{"formula": "quartz (silica)", "sg": "P3221", "case": "substitutional F impurity at the O site (F_O), charge -1, atom: O with 2 Si at 1.59 to 1.74 Å, 2.4 Å from the defect", "xc": "HSE06 ΔSCF on r²SCAN geometries", "remark": "such values missed their lab check", "O 1s binding energy shift with respect to the pristine bulk [eV]": -2.25}
{"formula": "amorphous InGaZnO4 of low density (5.24 g/cm³)", "case": "O atom (neighbours Zn at 1.84 Å (which has 3 O), Ga at 1.86 Å (4 O), Zn at 1.90 Å (4 O); 3.05 Å from the defect) at an O vacancy (charge +2; the missing O was bonded to 2 Ga and 1 Zn; nearest metals Zn at 2.8 Å, Ga at 3.0 Å, Ga at 3.1 Å, Ga at 3.1 Å and Zn at 3.1 Å)", "xc": "HSE06 ΔSCF on r²SCAN geometries", "remark": "not checked against measurements; a learned potential made the glass; includes a lasting rearrangement of the glass; without the cell's charged background, about 0.2 eV higher per unit of positive charge", "O 1s core-level shift (CLS) from the mean O binding energy in the pristine film [eV]": 0.71}
{"formula": "amorphous Ga2O3", "case": "O atom (neighbours Ga at 1.79 Å (which has 4 O), Ga at 1.91 Å (5 O), Ga at 2.19 Å (4 O); 2.47 Å from the defect) at an O vacancy holding one H (charge -1; as H on metal; the missing O was bonded to 3 Ga; nearest metals Ga at 1.7 Å, Ga at 1.9 Å, Ga at 2.2 Å, Ga at 2.7 Å and Ga at 3.2 Å)", "xc": "LAK ΔSCF on r²SCAN geometries", "remark": "not checked against measurements; a learned potential made the glass; metals trap two of the electrons, and in HSE06 such forms are almost never as stable as charge +1; without the cell's charged background, about 0.2 eV higher per unit of positive charge", "O 1s core-level shift (CLS) from the mean O binding energy in the pristine film [eV]": -0.94}
{"formula": "SiO2 on the polar faces of 4H-SiC (model 3)", "case": "O atom (bonded to 2 Si at 1.61 to 1.66 Å with an angle of 145°; 3.6 Å from the defect's centre; 1.6 Å into the amorphous SiO2 from the interface at the C face (000-1) of 4H-SiC) at interstitial C (charge 0; 0.4 Å into the amorphous SiO2 from the interface at the C face (000-1) of 4H-SiC) in a stack", "xc": "r²SCAN ΔSCF on HSE06 geometries", "remark": "atoms' shifts narrowly missed their lab check; one small model of the interface; a lower structure may be missing", "O 1s BE shift (reference: mean peak position inside the amorphous SiO2, defect absent) [eV]": -1.26}
{"formula": "Si(001)–Si4O5N2 interface", "case": "O atom (bonded to 2 Si at 1.67 to 1.70 Å with an angle of 151°; 1.4 Å from the defect's centre; 0.1 Å into the Si from the interface) at a Si vacancy (charge 0; 0.6 Å into the Si from the interface) in a stack", "xc": "PBEsol ΔSCF on HSE06 geometries", "remark": "atoms' shifts narrowly missed their lab check; one small model of the interface; atoms move off their sites; includes this model's interface dipole", "O 1s BE shift (reference: mean peak position inside the amorphous Si4O5N2, defect absent) [eV]": -0.79, "O 1s ΔBE (initial-state part, ref. mean BE inside a-Si4O5N2 without the defect) [eV]": 0.31, "final-state shift ΔE_FS(O 1s) vs. the mean line inside a-Si4O5N2 without the defect [eV]": -1.10}
{"formula": "clean Ir(111) surface", "case": "O atom (bonded to C, and to Ir of the surface) of intact adsorbed HCOOH, areal coverage of 0.98 per square nanometer", "xc": "RPBE ΔSCF on r²SCAN+rVV10 geometries", "remark": "not checked against measurements", "chemical shift of the oxygen 1s binding energy relative to oxygen bonded to carbon in HCOOH vapour, corrected by adding the work function of the adsorbate-free surface [eV]": -1.28}
{"formula": "a-Y2O3 on a-SiO2", "case": "O atom (bonded to 2 Si at 1.63 to 1.71 Å and 1 Y at 2.41 Å; 1.2 Å into the amorphous SiO2 from the interface) in a stack", "xc": "r²SCAN ΔSCF on HSE06 geometries", "remark": "atoms' shifts narrowly missed their lab check; one small model of the interface; includes this model's interface dipole", "O 1s binding energy shift relative to the average inside the amorphous Y2O3 [eV]": 3.01}
{"formula": "Si(110)–SiO2 interface", "case": "O atom (bonded to 2 Si at 1.61 to 1.64 Å with an angle of 153°; 0.4 Å into the amorphous SiO2 from the interface) in a stack", "xc": "PBEsol ΔSCF on HSE06 geometries", "remark": "atoms' shifts narrowly missed their lab check; one small model of the interface", "O 1s binding energy shift relative to the average inside the amorphous SiO2 [eV]": -0.96, "O 1s XPS shift (initial-state part, referenced to the average peak position inside the amorphous SiO2 film) [eV]": 0.02, "core-hole screening contribution to the O 1s shift with respect to the average line in the interior of the amorphous SiO2 [eV]": -0.98}
{"formula": "amorphous In-Ga-Zn oxide (In:Ga:Zn = 4:1:1)", "case": "O atom (neighbours In at 2.05 Å (which has 5 O), In at 2.07 Å (5 O), In at 2.14 Å (4 O); 2.44 Å from the defect) at an O vacancy (charge 0; the missing O was bonded to 4 In; nearest metals In at 1.6 Å, In at 2.0 Å, In at 2.2 Å, In at 2.6 Å and Ga at 3.7 Å)", "xc": "r²SCAN ΔSCF", "remark": "not checked against measurements; a learned potential made the glass; it may ionize in a larger cell", "O 1s core-level shift (CLS) from the mean O binding energy in the pristine film [eV]": -0.32}
{"formula": "a-HfO2 on a-SiO2", "case": "O atom (bonded to 3 Hf at 2.04 to 2.16 Å; 1.8 Å from the defect's centre; 3.4 Å into the amorphous HfO2 from the interface) at an O vacancy (charge +2; 2.7 Å into the amorphous HfO2 from the interface) in a stack", "xc": "r²SCAN ΔSCF on HSE06 geometries", "remark": "atoms' shifts narrowly missed their lab check; one small model of the interface; includes a wider rearrangement of the stack", "O 1s BE shift (reference: mean peak position inside the amorphous HfO2, defect absent) [eV]": 0.86}
{"formula": "amorphous In-Ga oxide (In:Ga = 1:5)", "case": "O atom (neighbours Ga at 1.82 Å (which has 4 O), Ga at 1.93 Å (6 O), Ga at 1.98 Å (4 O); 2.76 Å from the defect) at interstitial H (charge -1; as H on metal; nearest metals Ga at 1.7 Å, In at 2.0 Å, Ga at 3.1 Å, Ga at 3.2 Å and Ga at 3.2 Å)", "xc": "LAK ΔSCF on r²SCAN geometries", "remark": "not checked against measurements; a learned potential made the glass; usually not the lowest form at this charge; includes a lasting rearrangement of the glass; without the cell's charged background, about 0.2 eV higher per unit of positive charge", "O 1s core-level shift (CLS) from the mean O binding energy in the pristine film [eV]": -0.80}
{"formula": "amorphous indium-gallium oxide (2:1 In:Ga)", "case": "O atom (neighbours Ga at 1.88 Å (which has 4 O), Ga at 1.90 Å (4 O), In at 2.13 Å (5 O); 2.63 Å from the defect) at interstitial H (charge -1; as H on metal; nearest metals In at 1.9 Å, Ga at 2.4 Å, In at 2.6 Å, Ga at 2.9 Å and In at 3.0 Å)", "xc": "HSE06 ΔSCF on r²SCAN geometries", "remark": "not checked against measurements; a learned potential made the glass; usually not the lowest form at this charge; without the cell's charged background, about 0.2 eV higher per unit of positive charge", "O 1s core-level shift (CLS) from the mean O binding energy in the pristine film [eV]": 0.07}
{"formula": "amorphous indium-zinc oxide (2:1 In:Zn)", "case": "O atom (of a hydroxyl; neighbours In at 2.17 Å (which has 5 O), In at 2.19 Å (6 O); H at 0.991 Å; 0.99 Å from the defect) at interstitial H (charge +1; as a hydroxyl; nearest metals In at 2.4 Å, In at 2.7 Å, In at 2.8 Å, In at 2.9 Å and In at 3.3 Å)", "xc": "LAK ΔSCF on r²SCAN geometries", "remark": "a learned potential made the glass; without the cell's charged background, about 0.2 eV higher per unit of positive charge", "O 1s core-level shift (CLS) from the mean O binding energy in the pristine film [eV]": 1.10}
{"formula": "bare C54-phase TiSi2(001)", "case": "O atom (in OH; bonded to H, and to Si and Ti of the surface; donating an H bond to O) of reacted H2O2 (split into OH (on Ti) and OH (on Si and Ti)), areal coverage of 0.64 per square nanometer", "xc": "RPBE ΔSCF on r²SCAN+rVV10 geometries", "remark": "not checked against measurements; the thin slab distorts; the surface is metastable, as it has a lower form; other products may be lower", "O 1s BE shift from O bonded to H and O in H2O2 vapor, with the adsorbate-free surface's WF added [eV]": -4.98}
{"formula": "amorphous indium-gallium oxide (1:1 In:Ga)", "case": "O atom (neighbours Ga at 1.80 Å (which has 4 O), In at 2.14 Å (6 O), In at 2.22 Å (6 O)), sample 4, generated by quenching, no defect introduced", "xc": "r²SCAN ΔSCF", "remark": "not checked against measurements; a learned potential made the glass", "O 1s core-level shift (CLS) from the mean O binding energy in the pristine film [eV]": -0.62}
{"formula": "amorphous SiO2 on rutile SnO2(101)", "case": "O atom (bonded to 2 Sn at 1.95 to 1.97 Å with an angle of 134°; 3.1 Å into the rutile SnO2 from the interface) in a stack", "xc": "r²SCAN ΔSCF on HSE06 geometries", "remark": "atoms' shifts narrowly missed their lab check; one small model of the interface", "core-level O 1s binding-energy shift (relative to the mean line inside the rutile SnO2) [eV]": -1.32}